Simulation summary

When BaMg$_{2}$Bi$_{2}$ (space group I4/mmm) is calculated with r2SCAN+rVV10, the shear modulus is 17 GPa and the Young's modulus is 45 GPa.
When Nb$_{2}$S$_{3}$ (space group P6$_{3}$22) is calculated with r2SCAN, the volume is 18.6 Å³/atom.
We ran r2SCAN+rVV10 on Sr3CuP2 (space group P3m1) and found that its magnetic moment is 0.00 μB/atom.
When the (40-1) facet of Ba$_{2}$NiGe$_{2}$ (space group C2/m) (treated as non-magnetic) is calculated with r2SCAN, the surface energy is 0.43 J/m2.
When CsNaUS$_{3}$ (space group Cmcm) is calculated with r2SCAN+rVV10, the share of the equilibrium shape on its main form of face is 40 % and the flatness of the equilibrium shape is 2.03.
We ran r2SCAN on HfNi3 (space group P63/mmc) and found that its magnetic moment is 0.00 μB/atom.
We ran r2SCAN on Ca4AuSb2 (space group I-42d) and found that its shear modulus is 19 GPa and its Young's modulus is 48 GPa.
When the (11-3) facet of CsLa$_{3}$SnTe$_{3}$ (space group P2$_{1}$/m) is calculated with r2SCAN+rVV10, the surface energy is 0.49 J/m2.
When Rb$_{3}$Ga$_{6}$Ge$_{7}$As$_{4}$ (space group F-43m) is calculated with r2SCAN+rVV10, the bulk modulus is 52 GPa.
We ran r2SCAN on Sc$_{8}$B$_{8}$N$_{3}$Cl (space group P3m1) and found that its bulk modulus is 173 GPa.
We ran r2SCAN on SrCaIr4 (space group P-3m1) and found that its formation energy is -0.43 eV/atom.
When In$_{4}$Hf$_{3}$O$_{12}$ (space group P-1) is calculated with HSE06, the volume is 12.3 Å³/atom.